{"compound": "inward hopping of O at the Si termination of CoSi2(111)", "system": "2.0 O atoms/nm², from its most stable site on the surface to that up to 2.58 Å deep", "method": "RPBE + harmonic transition-state theory on rescaled rev-vdW-DF2 geometries and vibrations", "remark": "not checked against measurements; the thin clean slab is slightly more stable with its upper planes slid", "log10 k (k in s⁻¹) at 200 °C": -10.8, "log10 k (k in s⁻¹) at 300 °C": -6.7, "log10 k (k in s⁻¹) at 400 °C": -3.8}
{"compound": "(2×1)-reconstructed Si(100) carrying one H on every dimer atom", "system": "etch step H2O2(g) → H2O (near the surface, with no covalent bond to it) + O (on the site's own Si and its neighbour Si), with the surface's Si-Si (the named bond) parted (the first reaction of H2O2 near the Si-Si dimer bond of (*Si)2(*SiH)Si(OH)), 1.18 nm² cell", "method": "transition-state theory on ωB97M-V//r2SCAN+rVV10", "remark": "r2SCAN+rVV10 missed its lab check on barriers; another bond may react more easily", "common logarithm of the reaction frequency per free site in s⁻¹ at 25 °C, gas supplied at 1 Torr": -12.1, "common logarithm of the reaction frequency per free site in s⁻¹ at 250 °C, gas supplied at 1 Torr": -6.2, "common logarithm of the reaction frequency per free site in s⁻¹ at 600 °C, gas supplied at 1 Torr": -2.9, "log10 k_ads→TS (s⁻¹) at 25 °C, adsorbed state as reactant": -7.8, "log10 k_ads→TS (s⁻¹) at 250 °C, adsorbed state as reactant": 0.6, "log10 k_ads→TS (s⁻¹) at 600 °C, adsorbed state as reactant": 5.1}
{"compound": "α-cristobalite SiO2(101) surface with 4.9 single silanol groups per nm²", "system": "Si atom (in Cl4Si2; bonded to 3 Cl and Si) of the adsorbed product of the step O-Si(SiCl3)Cl2* + H → O-Si(SiCl3)Cl* + HCl (earlier: Si2Cl6 binds at O-H and loses Cl as HCl; SiCl3 = trichlorosilyl), coverage 0.61 per nm²", "method": "r2SCAN+rVV10", "remark": "the product may have lower forms", "d_min(Si–Cl) [Å]": 2.04, "max. Si-Cl bond distance [Å]": 2.05, "silicon–silicon bond length [Å]": 2.36, "vertical position with respect to the top non-H surface atom prior to adsorption [Å]": 2.1}
{"compound": "gas-phase reaction AlHMe2 + H2O → AlMe2(OH) + H2", "method": "ωB97M-V//PBE0-D3(BJ)", "remark": "not checked against measurements", "ΔrH(298 K) [kJ/mol]": -130.5, "ΔG_rxn at 298 K and 1 bar [kJ/mol]": -124, "ΔG_rxn at 500 K and 1 bar [kJ/mol]": -120, "ΔG_rxn at 700 K and 1 bar [kJ/mol]": -117}
{"compound": "elementary step CH2NH* + * → CH2N* + H* on Mo(321)", "method": "r2SCAN+rVV10//rev-vdW-DF2", "remark": "the same calculation in rev-vdW-DF2 missed its lab check", "E_a from the adsorbed reactant [eV]": 0.96, "transition-state energy referenced to the vapor-phase reactant [eV]": -2.01}
{"compound": "amorphous InGaZnO_x (In/Ga/Zn molar ratio 3/2/1)", "system": "O atom (bonded to 4 In; 2.90 Å from the defect) at an O vacancy holding two H (charge +2; as one H on metal and a hydroxyl; the missing O was bonded to 2 In, 1 Ga and 1 Zn; nearest metals Ga at 1.9 Å, Zn at 2.4 Å, In at 2.7 Å, In at 3.0 Å and In at 3.7 Å)", "method": "r2SCAN", "remark": "not checked against measurements; a learned potential made the glass; without the cell's charged background, about 0.2 eV higher per unit of positive charge; with the core hole its sign may differ", "initial-state ΔBE(O 1s) vs. the O mean in the defect-free film [eV]": -0.30, "initial-state oxygen 1s core-electron binding energy minus that of the same atom without the defect [eV]": 0.16}
{"compound": "amorphous InGaZnO_x (In/Ga/Zn molar ratio 1/4/1)", "system": "Ga atom (bonded to 5 O; 3.57 Å from the defect) at an O vacancy (charge 0; the missing O was bonded to 3 Ga; nearest metals Ga at 1.6 Å, Ga at 1.7 Å, Ga at 2.4 Å, Ga at 2.8 Å and Ga at 3.2 Å)", "method": "HSE06 on r2SCAN geometries", "remark": "such values missed their lab check; a learned potential made the glass", "C_Q(⁷¹Ga) [MHz]": 8.6}
{"compound": "clean (0001) surface of ruthenium", "system": "reaction Ru(cymene)(chd) → C16H21Ru* + H* (by C-H scission; Ru(cymene)(chd) = (1,3-cyclohexadiene)(p-cymene)ruthenium) at a full inhibitor layer of butanethiol (bound by BuSH → C4H9S* + ½ H2; 5.7 per nm²), 1.57 nm² cell", "method": "optB88-vdW//r2SCAN+rVV10", "remark": "not checked against measurements; from a constrained structure, not a true saddle", "TS energy relative to separated reactants [eV]": 6.25, "activation barrier from the adsorbed state [eV]": 7.14, "transition-state destabilization by the inhibitor (positive if raised), inhibited minus uninhibited surface at their respective best sites [eV]": 7.99}
{"compound": "free-standing (100) slab of antipolar orthorhombic (Pbca) Hf0.5Zr0.5O2 with 6 cation layers", "system": "indexed on a 10.0 × 5.2 × 5.1 Å cell, Hf and Zr in alternate planes, 2×1 cell, bare", "method": "r2SCAN+rVV10", "remark": "not checked against measurements; the k-mesh can miss a band edge", "average bulk-based EA of the two surfaces [eV]": 4.03}
{"compound": "Zr2NiP", "space_group": "P21/m", "system": "r2SCAN structure, axes b < a < c", "method": "LAK + Boltzmann transport with a constant mean free path", "remark": "the same calculation in r2SCAN missed its lab check; so anisotropic that a polycrystal's value can lie far from the mean", "direction-averaged ordinary low-field Hall coefficient R_H at 295 K (negative for electrons) [×10⁻¹⁰ m³/C]": 0.923}
{"compound": "electron-attachment-induced CO loss from gas-phase Co(SiCl3)(CO)4 giving Co(SiCl3)(CO)3⁻", "method": "PBE0-D3(BJ)//ωB97X-D3(BJ)", "remark": "not checked against measurements; the double hybrid and the other functionals disagree", "thermodynamic energy threshold E_thr at 0 K [eV]": -1.37}
{"compound": "RuO4/m-HfO2(-111) adsorption system, fluorinated surface with 18.3 fluorine atoms/nm²", "system": "coverage 0.76 per nm², intact", "method": "RPA@PBEsol//r2SCAN+rVV10", "remark": "not checked against measurements; the surface is metastable, as it has a lower form; a bond of the surface opens", "adsorbate binding energy E_b (more negative = stronger binding) [eV]": -0.59}
{"compound": "aqueous reaction H3PO4 + [Si(O)(OH)2(OSiH3)]⁻ → [Si(O)(OH)2(OP(O)(OH)2)]⁻ + SiH3(OH)", "system": "undissociated molecules at 1 mol/L in pure water, no explicit solvent", "method": "PBE0-D3(BJ)/SMD//B3LYP-D4", "remark": "checked against only a few measurements", "Gibbs free energy of reaction at 25 °C [kJ/mol]": -75.1}
{"compound": "H_i in a-In-Ga-Zn-O (In:Ga:Zn = 1:3:6)", "system": "mean over samples", "method": "HSE06 (relaxed in HSE06) + transition-state theory with r2SCAN prefactors", "remark": "a learned potential made the glass; the activation energy is too high, to judge by measurements", "activation energy for defect diffusion (charge +1, 100–400 °C) [eV]": 1.13}
{"compound": "amorphous InGaZnO_x (In/Ga/Zn molar ratio 2/3/1)", "system": "Ga atom (bonded to 4 O; 3.84 Å from the defect) at an O vacancy holding one H (charge -1; as H on metal; the missing O was bonded to 2 In, 1 Ga and 1 Zn; nearest metals In at 1.5 Å, In at 1.8 Å, In at 2.6 Å, In at 2.8 Å and Ga at 3.4 Å)", "method": "LAK on r2SCAN geometries", "remark": "such values missed their lab check; a learned potential made the glass; metals trap two of the electrons, and in HSE06 such forms are almost never as stable as charge +1", "C_Q(⁷¹Ga) [MHz]": 19.4}
{"compound": "gaseous SO2Cl⁻", "system": "singlet, anion of: chlorodioxosulfur", "method": "ωB97X-D3(BJ)", "mode 1 harmonic frequency (6 modes sorted low to high) [cm⁻¹]": 180, "mode 2 harmonic frequency (6 modes sorted low to high) [cm⁻¹]": 208, "mode 3 harmonic frequency (6 modes sorted low to high) [cm⁻¹]": 378, "mode 4 harmonic frequency (6 modes sorted low to high) [cm⁻¹]": 549, "mode 5 harmonic frequency (6 modes sorted low to high) [cm⁻¹]": 1172, "mode 6 harmonic frequency (6 modes sorted low to high) [cm⁻¹]": 1315}
{"compound": "gas-phase dissociative ionization e⁻ + SbMe2(NCO) → SbMe2⁺ + NCO + 2 e⁻", "method": "CCSD(T)//ωB97X-D3(BJ)", "remark": "not checked against measurements", "thermodynamic energy threshold E_thr at 0 K [eV]": 11.05}
{"compound": "zincblende indium antimonide", "system": "Fe_i center, with the pure elements as reservoirs", "method": "r2SCAN+rVV10 with HSE06 band edges", "remark": "an unsure finite-size correction; a lower state may be missing; not checked against measurements", "formation energy (E_F = E_g/2) [eV]": 1.84, "favored charge state for the Fermi level at the gap center [e]": 1}
{"compound": "clean (110) surface of tungsten", "system": "reaction Ru(tmm)(CO)3 → Ru(tmm)(CO)2* + CO* (Ru(tmm)(CO)3 = tricarbonyl(trimethylenemethane)ruthenium) at a full inhibitor layer of 3-hexyne (bound by hexyne → C6H9* + ½ H2; 3.4 per nm²), 1.48 nm² cell, gas at 10 Pa", "method": "transition-state theory on r2SCAN+rVV10", "remark": "not checked against measurements; a higher saddle may lie on the way; with estimated vibrations", "Arrhenius activation energy for reaction from the adsorbed state (250 °C) [eV]": 2.60, "log₁₀ of the Arrhenius prefactor for the surface reaction starting from the adsorbed state, in s⁻¹, at 250 °C": 10.4, "base-10 logarithm of the unimolecular rate constant from the adsorbed state in s⁻¹ at 250 °C": -14.6, "log10 of the backward rate constant (s⁻¹) at 250 °C": -10.2, "lg of the reactive collision probability at the surface at 250 °C": -28.4}
{"compound": "[Cd(C2H7NO)(H2O)4]2+ (solvent: water)", "system": "octahedral, singlet, ligand bound by 1 alcohol OH and 1 amine N, protonated at coordinated alcohol O; ligand, in any protonation state: ethanolamine", "method": "ωB97M-V/SMD//B3LYP-D4 with no outer waters", "HOMO eigenvalue [eV]": -10.677, "orbital energy of the possibly diffuse LUMO [eV]": 0.304, "continuum solvation energy [kJ/mol]": -847.2, "dipole moment relative to the centre of mass [D]": 4.14}
{"compound": "a-AlN", "system": "one He atom", "method": "transition-state theory on r2SCAN+rVV10", "remark": "not checked against measurements; a learned potential made the glass; uncertain by an order of magnitude or more; a real film may be far more permeable; in some cells counted from a lower form of the glass", "common logarithm of the infinite-dilution permeability in mol m⁻¹ s⁻¹ Pa⁻¹ at T = 25 °C (median of 5 supercells)": -55.7, "common logarithm of the infinite-dilution permeability in mol m⁻¹ s⁻¹ Pa⁻¹ at T = 200 °C (median of 5 supercells)": -40.1, "common logarithm of the infinite-dilution permeability in mol m⁻¹ s⁻¹ Pa⁻¹ at T = 400 °C (median of 5 supercells)": -32.2}
{"compound": "Al4Ca", "space_group": "I4/mmm, #139", "system": "N_i center", "method": "PBEsol", "remark": "not checked against measurements", "relative formation energy of N (most stable site = 0) under extreme Al-rich conditions, at which a native defect forms at no energy cost [eV]": 0.00, "relative formation energy of N (most stable site = 0) under extreme Ca-rich conditions, at which a native defect forms at no energy cost [eV]": 0.04, "formation energy above that of the most favorable N site, for chemical potentials at the middle of their allowed range [eV]": 0.00}
{"compound": "α-gallium oxide", "system": "Ti_Ga center, charge +1, no free-carrier scattering, 1e20 defects/cm³, averaged over directions", "method": "r2SCAN + T-matrix and Boltzmann transport", "remark": "this method missed its lab check on dopants that give free carriers; the defect's scattering is probably a little low", "decrease in the lattice contribution to the thermal conductivity at room temperature [%]": 3.3, "thermal resistivity increment ΔW (300 K) [m K/kW]": 2.1}
{"compound": "amorphous In-Ga-Zn oxide (In:Ga:Zn = 10:1:1)", "system": "Ga atom (bonded to 4 O; to 5 O without the defect; 2.26 Å from the defect) at an O vacancy (charge +2; the missing O was bonded to 2 In and 1 Ga; nearest metals In at 2.0 Å, In at 2.2 Å, Ga at 2.3 Å, In at 3.6 Å and Zn at 3.8 Å)", "method": "HSE06 on r2SCAN geometries", "remark": "such values missed their lab check; a learned potential made the glass; includes a lasting rearrangement of the glass", "C_Q(⁷¹Ga) [MHz]": -13.6}